Simulation summary

* CsTlI3 (Pm-3m): DFT-PBEsol bulk modulus B 21 GPa
* K3Cl2Br (P-3m1, no. 164), +2% biaxial (0001) strain at constant perpendicular cell length: DFT-PBE me* 0.39 m_e